Computed values

AlH(CH3)Cl on Al/Cu-terminated η2-CuAl(001) (axis setting b < c < a) by r2SCAN+rVV10//rev-vdW-DF2 (remark: the same calculation in rev-vdW-DF2 missed its lab check on binding energies) -> harmonic Gibbs free energy of adsorption at 10 Pa and 200 °C -0.91 eV, harmonic Gibbs free energy of adsorption at 10 Pa and 300 °C -0.64 eV, harmonic Gibbs free energy of adsorption at 10 Pa and 400 °C -0.37 eV
Al(N(CH3)2)2(Me-amd) adsorbed on Al-terminated Ni2Al3(10-11), Me-amd: N,N'-dimethylacetamidinate by optB88-vdW//rev-vdW-DF2 (remark: the same calculation in rev-vdW-DF2 missed its lab check on binding energies) -> harmonic Gibbs free energy of adsorption at 10 Pa and 200 °C -1.47 eV, harmonic Gibbs free energy of adsorption at 10 Pa and 300 °C -1.08 eV, harmonic Gibbs free energy of adsorption at 10 Pa and 400 °C -0.69 eV
AlH2Cp adsorbed on Al/Ru-terminated RuAl(110) by RPBE//rev-vdW-DF2 (remark: the same calculation in rev-vdW-DF2 missed its lab check on binding energies; an adsorbate's ring lies on the surface, and has nearly left its metal) -> harmonic Gibbs free energy of adsorption at 10 Pa and 200 °C -1.33 eV, harmonic Gibbs free energy of adsorption at 10 Pa and 300 °C -1.03 eV, harmonic Gibbs free energy of adsorption at 10 Pa and 400 °C -0.73 eV
CH2F2/Rh(100) adsorption system by optB88-vdW//rev-vdW-DF2 (remark: the same calculation in rev-vdW-DF2 missed its lab check on binding energies) -> harmonic Gibbs free energy of adsorption at 10 Pa and 200 °C 0.76 eV, harmonic Gibbs free energy of adsorption at 10 Pa and 300 °C 0.97 eV, harmonic Gibbs free energy of adsorption at 10 Pa and 400 °C 1.17 eV
Ni(CO)4 on Al/Ni-terminated NiAl(110) by rev-vdW-DF2 (remark: this method missed its lab check on binding energies) -> harmonic Gibbs free energy of adsorption at 10 Pa and 200 °C -0.41 eV, harmonic Gibbs free energy of adsorption at 10 Pa and 300 °C -0.15 eV, harmonic Gibbs free energy of adsorption at 10 Pa and 400 °C 0.12 eV
atomic F adsorbed on Hf/N-terminated HfN(100) by rev-vdW-DF2 (remark: this method missed its lab check on binding energies) -> harmonic Gibbs free energy of adsorption at 10 Pa and 200 °C -5.32 eV, harmonic Gibbs free energy of adsorption at 10 Pa and 300 °C -5.11 eV, harmonic Gibbs free energy of adsorption at 10 Pa and 400 °C -4.90 eV